Simulation summary

Formula; Space group; System; Method; Remark; Result
Fe2SbPSe6; -; free-standing 2D crystal; LDA; -; "density of states within about 0.2 eV of the Fermi energy 0.906 states/eV per atom; spin polarisation in the vicinity of the Fermi level -63.69 %; largest on-site spin moment 0.688 μB"
cubic manganese nickel nitride (Mn3NiN); Pm-3m; -; PBEsol; doubtful; density of states within about 0.2 eV of the Fermi energy 1.032 states/eV per atom
tetragonal Sn2NbTiO6; I4mm; (001) plane strained biaxially by +3%; LDA; -; density of states within about 0.2 eV of the Fermi energy 0.326 states/eV per atom
tetragonal BaCo2As2; I4/mmm; (001) plane strained biaxially by +4.5%; PBE; -; "density of states within about 0.2 eV of the Fermi energy 0.657 states/eV per atom; spin polarisation in the vicinity of the Fermi level 26.13 %; largest on-site spin moment 0.551 μB"
IrNi3Ge2Si2; Pm; +1.5% biaxial strain in the (100) plane; PBEsol; -; "density of states within about 0.2 eV of the Fermi energy 0.301 states/eV per atom; elastic strain energy 3.805 meV atom⁻¹; direction-averaged in-plane stress σ_ip (positive for tension) 3.434 GPa"
NaBi; P4/mmm; -; PBEsol; -; "density of states within about 0.2 eV of the Fermi energy 0.358 states/eV per atom; avg. Fermi velocity v_F 10.59 10⁵ m/s"
gallium-II; I-43d; uniaxial [110] strain of -3%; LDA; -; density of states within about 0.2 eV of the Fermi energy 0.415 states/eV per atom
rhombohedral CuBiO2; R-3m; constrained to the NaBiO2 lattice; PBE; doubtful; density of states within about 0.2 eV of the Fermi energy 0.162 states/eV per atom
MgAgZnSn; F-43m; -; r²SCAN; -; "density of states within about 0.2 eV of the Fermi energy 0.433 states/eV per atom; avg. Fermi velocity v_F 10.88 10⁵ m/s"
trigonal CuRhAl; P3m1; -; PBEsol; -; "density of states within about 0.2 eV of the Fermi energy 0.459 states/eV per atom; avg. Fermi velocity v_F 5.474 10⁵ m/s"
CsCl-type iron monosilicide; -; -; LDA; doubtful; "density of states within about 0.2 eV of the Fermi energy 0.228 states/eV per atom; avg. Fermi velocity v_F 2.290 10⁵ m/s"
In4NP2As; Amm2; at 8 GPa; PBE; -; density of states within about 0.2 eV of the Fermi energy 0.107 states/eV per atom
orthorhombic CrMoRu6; Pmm2; -; PBE; -; density of states within about 0.2 eV of the Fermi energy 1.018 states/eV per atom
CuSn2ZnO4; P4mm; at 1 GPa; r2SCAN+D3(BJ); -; density of states within about 0.2 eV of the Fermi energy 0.203 states/eV per atom
hexagonal Ta2NbP3; P-6m2; -; PBE; -; density of states within about 0.2 eV of the Fermi energy 0.173 states/eV per atom
YNiC2; Amm2; on the lattice of LaNiC2; r²SCAN; -; "density of states within about 0.2 eV of the Fermi energy 0.290 states/eV per atom; avg. Fermi velocity v_F 4.191 10⁵ m/s"